PET-OMat-S (machine-learned potential) predicts that La$_2$Rh$_4$FeAs$_3$ (P$\bar{4}$m2) has a formation enthalpy of -0.84 eV atom⁻¹.